Computed values

Compound & Space group & Case & Functional & Remark & Result & experiment \\
\hline
V$_{2}$CoSi$_{2}$ & Immm & - & HSE & without LO-TO splitting & highest phonon wavenumber at q = 0 (without LO–TO splitting) 564 cm-1 & - \\
KHF$_{2}$ & R$\bar{3}$m & - & vdW-DF2 & - & E$_{f}$ -2.49 eV/atom & KHF2 (I4/mcm): formation enthalpy -920 kJ/mol (298 K) \\
CsCl-type KH & - & +1.2% biaxial strain parallel to (001) & DFT-LDA & without LO-TO splitting & highest phonon wavenumber at q = 0 (without LO–TO splitting) 465 cm-1 & - \\
SnGe2S5Te & P1 & on the lattice of Hf2SnS5Te & HISS+SOC & - & calculated direct band gap 1.232 eV & - \\
Ti$_{2}$TaAl$_{5}$ & Pmm2 & - & GGA-PBEsol & - & Θ$_{D}$ (elastic) 519.5 K & - \\
B$_{2}$NP & Pmn2$_{1}$ & uniaxial [010] strain of -2.25% & r2SCAN0 & - & calculated direct band gap 2.478 eV & - \\
In2Se & P-3m1 & -1.5% biaxial strain in the (11-20) plane & r²SCAN & - & density of states N(E) averaged over approximately E$_{F}$ ± 0.2 eV 0.291 states/eV per atom; average electron speed at the Fermi level 8.457 10⁵ m/s; strain energy 2.566 meV atom⁻¹; average in-plane stress (σ$_{xx}$ + σ$_{yy}$)/2 (tensile > 0) -1.033 GPa & - \\
PbSnSTe & P2$_{1}$/m & - & SOGGA11 & - & E$_{f}$ -0.41 eV/atom & - \\
As2O2Te & I4/mmm & - & r²SCAN & - & cell volume per atom 15.9 Å³ per atom & - \\
NiGe & P4/nmm & -4.5% biaxial strain parallel to (110) & HISS & - & density of states N(E) averaged over approximately E$_{F}$ ± 0.2 eV 0.219 states/eV per atom; average electron speed at the Fermi level 8.241 10⁵ m/s; strain energy 77.02 meV atom⁻¹; average in-plane stress (σ$_{xx}$ + σ$_{yy}$)/2 (tensile > 0) -24.50 GPa & - \\
SiSSe & C2/m & -1.5% biaxial strain parallel to (001) & HSE06+D3 & - & first-shell S bond distance (max.) 2.125 Å; (001) out-of-plane strain 0.310 % & - \\
InWN$_{3}$ & P2$_{1}$/m & - & GGA-PBEsol & - & m$_{h}$* (harmonic average over directions) 1.856 mₑ; G$_{H}$ 38.34 GPa; Hill-averaged Young's modulus 101.1 GPa; maximum zone-centre phonon frequency ω$_{max}$ of the modelled cell 924.9 cm-1; ν (Hill average) 0.319; v$_{L}$ (polycrystal) 4.405 km s⁻¹ & - \\
K$_{2}$VI$_{3}$F & Immm & - & PET-OMat-S (machine-learned potential) & - & cell volume per atom 33.6 Å³ per atom & - \\
Sr2CaZr3N6 & C2/m & - & PET-OMat-S (machine-learned potential) & - & G$_{H}$ 107.8 GPa; Hill-averaged Young's modulus 260.5 GPa; maximum zone-centre phonon frequency ω$_{max}$ of the modelled cell 581.0 cm-1; energy relative to the composition-weighted average of CaZrN$_{2}$ and SrZrN$_{2}$ in their R$\bar{3}$m forms 11.47 meV atom⁻¹; ν (Hill average) 0.208; v$_{L}$ (polycrystal) 7.271 km s⁻¹ & - \\
NaNCO & R3m & 7.5 GPa & GGA-PBEsol & - & lowest Γ-point phonon frequency excluding acoustic modes (imaginary reported as negative) 165.0 cm-1 & - \\
Ba$_{2}$In$_{6}$BiSb & Amm2 & - & GGA-PBEsol & - & density of states N(E) averaged over approximately E$_{F}$ ± 0.4 eV 0.464 states/eV per atom; maximum zone-centre phonon frequency ω$_{max}$ of the modelled cell 150.5 cm-1; energy relative to the composition-weighted average of BaIn$_{3}$Bi and BaIn$_{3}$Sb in their I4mm forms 0.781 meV atom⁻¹ & - \\
TiPtS2Se2 & P-3m1 & at 6 GPa & HSE06+D3(BJ) & - & cell volume per atom 17.2 Å³ per atom & - \\
TaPt & P4/mmm & - & r2SCAN+rVV10 & - & cell volume per atom 16.0 Å³ per atom & - \\
ordered In$_{0.5}$Al$_{0.5}$P$_{0.5}$As$_{0.5}$ & P222$_{1}$ & - & PET-OMAD-S (machine-learned potential) & - & cell volume per atom 24.0 Å³ per atom & - \\
Na$_{3}$In$_{3}$Se$_{4}$S$_{2}$ & C2/m & - & GGA-PBEsol & - & mean electronic dielectric constant ε$_{∞}$ 7.125; static refractive index n(0) averaged over directions 2.669 & - \\
LaIr2Al2 & I4/mmm & - & GGA-PBEsol & - & second-order elastic constant C$_{33}$ 183.0 GPa; second-order elastic constant C$_{44}$ 49.37 GPa; isotropically averaged Drude plasma energy 4.494 eV; Drude ħω_p (ab-plane component) 3.606 eV; c-axis Drude plasma frequency 5.882 eV; ρ$_{0λ}$ averaged over transport directions 14.19 10⁻¹⁶ Ω m² & - \\
CdHgZnSe3 & Pmm2 & - & GGA-PBEsol & - & cell volume per atom 26.3 Å³ per atom & - \\
Ga5Al3TeSe7 & P3m1 & -2.25% biaxial strain in the (0001) plane & HSE06+D3(BJ) & without LO-TO splitting & highest phonon wavenumber at q = 0 (without LO–TO splitting) 483 cm-1 & - \\
LiZnPO$_{4}$ & I$\bar{4}$ & - & GGA-PBEsol & - & calculated electronic band gap 4.21 eV & - \\
ScCu$_{5}$ & F$\bar{4}$3m & - & SCAN & - & cell volume per atom 13.0 Å³ per atom & - \\
SrCdSi & P6$_{3}$/mmc & same cell size and shape as SrAgSi & HSE & - & calculated electronic band gap 0.00 eV & - \\
Cu$_{3}$Si$_{2}$ & R$\bar{3}$m & [0001]–[1$\bar{1}$00] shear strain: +3.38% & r²SCAN & - & lowest Γ-point phonon frequency excluding acoustic modes (imaginary reported as negative) 77.66 cm-1 & - \\
Cs$_{2}$Cd$_{2}$SPo$_{2}$ & C2/m & uniaxial ε_[001] = +3%, ε$_{⊥}$ = 0 & r²SCAN & - & lowest Γ-point phonon frequency excluding acoustic modes (imaginary reported as negative) 31.29 cm-1 & - \\
L10 AuCu & P4/mmm & uniaxial [100] strain of +2% & r²SCAN & - & density of states N(E) averaged over approximately E$_{F}$ ± 0.2 eV 0.275 states/eV per atom; average electron speed at the Fermi level 10.26 10⁵ m/s; σ (uniaxial, tension positive) -0.150 GPa & - \\
Mg2CuGaS4 & I-42m & - & DSH & - & calculated electronic band gap 3.78 eV & - \\
Sc$_{6}$Co$_{2}$Ni$_{3}$Pt & I4mm & - & GGA-PBEsol & - & cell volume per atom 15.4 Å³ per atom & - \\
NiSiS$_{3}$ & C2/m & - & r2SCAN+rVV10 & - & average electron effective mass 0.71 mₑ & - \\